C$_{10}$H$_{12}$Br$_2$CuN$_4$O$_2$ [P$\bar{1}$, triclinic], external pressure of 4 GPa; rVV10; magnetization M 0.0 Bohr magnetons per atom